Calculated properties

| Crystal | Symmetry | Case | Method | Remark | Result |
|---|---|---|---|---|---|
| Ti3Sn | Pm-3m, No. 221 | [110]–[001] shear strain: +1.12% | OFR2 | - | density of states within about 0.2 eV of the Fermi level 1.319 states/eV per atom; energy relative to the unstrained cell 0.658 meV/atom; shear stress 1.082 GPa |
| brownmillerite Sr2Fe2O5 | Pbcm, No. 57 | uniaxial strain ε = -0.8% along [010] | SevenNet-0 (machine-learned potential) | - | energy relative to the unstrained cell 0.306 meV/atom; uniaxial stress, positive in tension -0.837 GPa |
| Mn5V3 | Cmmm, No. 65 | using the Mo5V3 cell parameters | DFT (PBEsol) | doubtful | density of states within about 0.2 eV of the Fermi level 0.979 states/eV per atom; spin polarisation near the Fermi level -32.34 %; largest spin moment on one atom 3.013 μB |
| Sr2LuInTe4 | P2/m, No. 10 | at 1 GPa | DFT (PBEsol) | - | reflectance at 589 nm 34.19 %; refractive index at 589 nm 3.590; extinction coefficient at 589 nm 0.869; refractive index at 193 nm 1.079; extinction coefficient at 193 nm 2.094 |
| Cr2P | Fm-3m | - | r2SCAN meta-GGA | doubtful | formation energy -0.14 eV/atom |
| CaCu4In | F-43m | - | AM05 | - | density of states within about 0.2 eV of the Fermi level 0.473 states/eV per atom |
| CaYCo2Al | Imm2, No. 44 | - | HSE06 hybrid DFT | doubtful: it relaxed to a cell whose proportions differ from the given one's by over 8% | volume 18.5 Å³/atom |
| VAl4 | Im-3m, No. 229 | - | r2SCAN meta-GGA | - | volume 19.9 Å³/atom |
| KSc2I6 | P-31m, No. 162 | - | DFT (PBEsol) | - | volume 40.9 Å³/atom |
| K2MoOCl5 | I4mm, No. 107 | - | HSE06 hybrid DFT | - | formation energy -1.66 eV/atom |
| Sr2Zn4Ga3Sn | P-4m2 | - | HSE06 hybrid DFT | - | density of states within about 0.2 eV of the Fermi level 0.320 states/eV per atom |
| Mn3FePt4 | P4/mmm | - | DFT (PBEsol) | not the ground state | formation energy -0.21 eV/atom |